Computed values

formula	symmetry	theory	density of states within about 0.4 eV of the Fermi level [states/eV per atom]
Bi₃Ba₆O₂	I4/mmm, #139	BEEF-vdW	0.727